Computed values

At the PBE level, rock-salt HfN [Fm-3m] (+3.6% biaxial strain in the (111) plane) shows an electronic density of states near the Fermi level (within about 0.2 eV) of 0.315 states/eV per atom, an average electron speed at the Fermi level of 10.38 10⁵ m/s and a mean in-plane stress (negative in compression) of 15.18 GPa.
According to LAK, orthorhombic Si4TiW [Amm2, no. 38] has an electronic density of states near the Fermi level (within about 0.2 eV) of 0.464 states/eV per atom.